Simulation summary

According to r²SCAN+U, Co2O3 (R-3c) has a formation energy from the elements of -1.2 eV per atom.

At the r²SCAN level, PtSiO4 (Imma, no. 74) shows a formation energy from the elements of -1.6 eV per atom.

At the r²SCAN level, Ca2ScAsS2 (I4/mmm) shows a formation energy from the elements of -2.1 eV per atom.

According to r²SCAN, Sr3BiO5 (C2/c, no. 15) has a formation energy from the elements of -2.4 eV per atom.